the reaction SiF2* → SiF* + F* on Si-terminated TaSi2(10-12) / harmonic transition-state theory on r2SCAN+rVV10//rev-vdW-DF2 (remark: the same calculation in rev-vdW-DF2 missed its lab check on barriers; the surface itself rearranges) / lg(k_fwd/s⁻¹) at 200 °C 6.8 / lg(k_fwd/s⁻¹) at 300 °C 7.7 / lg(k_fwd/s⁻¹) at 400 °C 8.3 / log10 of the site-normalized backward rate constant in s⁻¹ at unit coverages, 300 °C 7.1 / log10 of the reaction probability per incident gas molecule at 300 °C 0.0
α-AlF₃ (112̄0) surface, reaction Al(CO)* + 3 F* → Al vacancy + AlF3(CO)(g) at a top Al atom (originally bonded to 5 F), 1.39 nm² slab cell / rev-vdW-DF2//r2SCAN+rVV10 (remark: not checked against measurements) / energy to desorb the etch product 3.63 eV
outward diffusion of N at the Si-terminated MnP-type RhSi(011) surface, axes b < a < c, 1.3 N atoms/nm², from its most stable site 2.15 to 4.3 Å deep to that up to 2.15 Å deep / BEEF-vdW on rescaled rev-vdW-DF2 geometries (remark: not checked against measurements; a whole plane shifted sideways, so it may depend on the slab's size) / overall barrier height excluding zero-point energy 1.02 eV
tetragonal ordered Ge₀.₂₅Si₀.₇₅ in P4̄m2, No. 115, Coᵢ, atomically ordered alloy / r2SCAN with HSE06 band edges (remark: a lower state may be missing; this method missed its lab check) / highest stable charge state 1 e / lower end of the stable charge-state range 0.00 e
H/Si₀.₅Ge₀.₅(100)-(2×1) at a coverage of one H on each dimer atom, etch step (*Si)SiF3 + HF(g) + H2O(g) → *SiH + H2O(g) + SiF4(g) (HF breaking the last Si-Si back bond, with H2O as the proton's relay; once the site has reacted with 2 HF), cleaving the 2.33 Å bond of the Si initially bound to F (1.58, 1.59, 1.59 Å) and a second Si (2.33 Å), 1.22 nm² slab cell / rev-vdW-DF2//r2SCAN+rVV10 (remark: not checked against measurements; may include the relief of strain in an etched pit; one random arrangement of the alloy) / E(separated products) − E(separated reactants) -1.23 eV / reaction energy before product desorption (relative to isolated reactants) -1.79 eV / product desorption energy (total for both gas molecules) 0.56 eV
tellurium-doped InAs (F-43m) with a dopant concentration of 2.8×10²⁰ atoms/cm³ (1.56% of the arsenic replaced), periodic doping, neutral charge state, lattice vectors held at pristine r2SCAN+rVV10 values, SOC off / LAK on r2SCAN geometries (remark: not checked against measurements; the sampled k-points may miss some valleys) / height of the Fermi level above the conduction band bottom 1.062 eV
a-SiO₂ (4.1 OH/nm²), reaction Mo(CO)6 → Mo(CO)5* + CO at a full inhibitor layer of methanesulfonic acid (bound by MeSO3H + OH* → CH3SO3* + H2O; 3.4 per nm²), 1.45 nm² supercell, gas pressure 10 Pa / transition-state theory on r2SCAN+rVV10 (remark: not checked against measurements; one patch of a glass that a learned potential made; the slab has a lower form; with estimated vibrations) / log10 of the net rate per site in s⁻¹ at 150 °C, ignoring competing reactions -17.9 / log10 of the net rate per site in s⁻¹ at 250 °C, ignoring competing reactions -14.6 / log10 of the net rate per site in s⁻¹ at 350 °C, ignoring competing reactions -12.3
c-silicon, Asᵢ, minimum-energy configuration at every charge state / DD-r2SCAN / lowest eigenvalue of the elastic dipole tensor in charge state +1, with the Fermi level at the VBM (positive for lattice expansion) 10.6 eV / elastic dipole tensor, middle principal component, q = +1, EF at VBM, positive if the defect expands the lattice 11.0 eV / largest eigenvalue of the defect force-dipole tensor at charge +1, with the Fermi level at the valence band edge (positive when the defect expands the lattice) 21.7 eV
isolated Mo adatom on 2 ML of pseudomorphic Nb on Ta(110) / r2SCAN+rVV10 (remark: not checked against measurements; the added element's arrangement is assumed) / hopping barrier along the easiest diffusion direction 0.364 eV
alpha-quartz germania, Cl_{O}, under the most favourable growth conditions for the dopant, Δμ_Cl = -1.37 eV and Δμ_O = -2.64 eV relative to the elemental phases / r2SCAN with HSE06 band edges (remark: not converged with the cell's size; not checked against measurements) / defect formation energy at the valence band maximum (q = +1) -2.29 eV / defect formation energy at the valence band maximum (q = -1) 6.88 eV
CH₂F⁺ formation from an isolated CH₂FCH₂F molecule (e⁻ + CH₂FCH₂F → CH₂F + CH₂F⁺ + 2e⁻), parent molecule: 1,2-difluoroethane / B2GP-PLYP-D3(BJ)//ωB97X-D3(BJ) (remark: this method's mean absolute error is over its lab check's limit) / thermochemical onset at 0 K 12.84 eV
amorphous InGaZnO4 (cooled at 3 K/ps), Zn atom (neighbours O at 1.91, 1.94, 2.07 and 2.11 Å; nearest metal Zn at 2.84 Å; 5.12 Å from the defect) at an O vacancy holding two H (charge +1; as H2; the missing O was bonded to 1 In, 1 Ga and 1 Zn; nearest metals In at 2.1 Å, Zn at 2.4 Å, Zn at 2.9 Å, Ga at 3.0 Å and Ga at 3.2 Å) / LAK on r2SCAN geometries (remark: a learned potential made the glass; it may ionize in a larger cell; this form is never the stable one in HSE06) / s-channel spin population in the atom's projector augmented-wave sphere 0.009 electrons / p-orbital spin population in the atom's PAW sphere 0.004 electrons / d-projected spin population within the atomic PAW sphere -0.001 electrons
gas-phase protolysis MoO2Cl2 + (CH3)2NNH2 → MoO2(CH3N(CH3)NH)Cl + HCl / ωB97M-V//ωB97X-D3(BJ) (remark: this method missed its lab check on transition metals' reaction enthalpies) / H(products) − H(reactants) at 298 K -5.0 kJ/mol / reaction Gibbs free energy (T = 100 °C, p = 1 bar) 7.5 kJ/mol / reaction Gibbs free energy (T = 200 °C, p = 1 bar) 10.9 kJ/mol / reaction Gibbs free energy (T = 300 °C, p = 1 bar) 14.1 kJ/mol / reaction Gibbs free energy (T = 400 °C, p = 1 bar) 17.2 kJ/mol
unsupported (111) nanosheet comprising 5 cationic layers of orthorhombic Pca21-ZrO₂, polar axis: c, adsorbed HF: 1 per face, cell area: 46 Å² / r2SCAN+rVV10 (remark: not checked against measurements; includes the effect of the field from its faces' net charge; it may have no barrier to the lower form; only metastable) / excess stress per surface in the direction of the 7.17 Å cell edge (positive values tensile) 0.93 N/m / half the slab's total excess 2D stress perpendicular to the 7.17 Å lattice vector (tensile positive) 1.51 N/m / per-face excess shear stress magnitude along the 7.17 Å cell vector 0.13 N/m
the aqueous cleavage of the Ge-Ge bond of GeH2(GeH3)-GeH3 (a cluster model of germanium) by HF2⁻, 3 further explicit waters, etchant at 1 mol/L, direct path with no adduct / DLPNO-CCSD(T)/CBS//B3LYP-D4 plus ωB97M-V/SMD solvation (remark: this method missed its lab check) / Gibbs free energy of association of the separated reactants into the reactant complex at 25 °C 31.2 kJ/mol / Gibbs energy of the transition state relative to the separated reactants (Ge-F forms, Ge-Ge breaks and H transfer, 25 °C) 157.8 kJ/mol / ΔG(separated reactants → product complex) at 25 °C 53.5 kJ/mol
NiAl(110) surface carrying 1.1 adsorbed chlorine atoms per nm², with no adsorbates beforehand, reaction 1/2 Cl2(g) → Cl(surface), 0.92 nm² slab cell / rev-vdW-DF2//r2SCAN+rVV10 (remark: r2SCAN+rVV10 missed its lab check) / ΔEr averaged over coverage from 0 to this value -1.85 eV